At the PET-OMat-S (machine-learned potential) level, Cu2MnGaSe4 [#82] (-1.6% biaxial strain in the (001) plane) shows an E(ε) − E(0) of 1.875 meV/atom and a mean in-plane stress (negative in compression) of -0.831 GPa.
At the PET-MAD-S 1.6 (machine-learned potential) level, ordered PbZr0.5Ti0.5O3 [#99] (+2.4% biaxial strain in the (110) plane) shows an E(ε) − E(0) of 9.276 meV/atom and a mean in-plane stress (negative in compression) of 4.365 GPa.
According to PET-OMat-S (machine-learned potential), ordered ZnS0.75Se0.25 [#6] (+1.5% uniaxial strain along [001]) has an E(ε) − E(0) of 1.187 meV/atom and a σ (uniaxial, tension positive) of 1.232 GPa.
At the PET-OMat-S (machine-learned potential) level, W2NiCuAl4 [P4/mmm] (+0.8% biaxial strain in the (001) plane) shows an E(ε) − E(0) of 1.730 meV/atom and a mean in-plane stress (negative in compression) of 2.324 GPa.
At the PET-OMat-S (machine-learned potential) level, WMoN3F3 [#8] (+1.2% biaxial strain in the (100) plane) shows an E(ε) − E(0) of 3.283 meV/atom and a mean in-plane stress (negative in compression) of 2.549 GPa.
At the SevenNet-l3i5 (machine-learned potential) level, Hf3GeO8 [#215] (-2% biaxial strain in the (111) plane) shows an E(ε) − E(0) of 8.158 meV/atom and a mean in-plane stress (negative in compression) of -6.036 GPa.
At the WC level, Zn2InAlO5 [#194] (+2% biaxial strain in the (0001) plane) shows an E(ε) − E(0) of 7.270 meV/atom and a mean in-plane stress (negative in compression) of 4.976 GPa.
At the PET-OMAD-S (machine-learned potential) level, delafossite ScCuO2 [R-3m] (+1.2% uniaxial strain along [0001]) shows an E(ε) − E(0) of 1.686 meV/atom and a σ (uniaxial, tension positive) of 3.554 GPa.